First-principles data

ordered Hf0.5Ti0.5Te3 in P1, No. 1 was studied in HSE06+D3(BJ) (remark: doubtful: it includes the strain energy of another functional's geometry), where its E_mix (ref. HfTe3 and TiTe3, both P21/m) equals 6.601 meV per atom.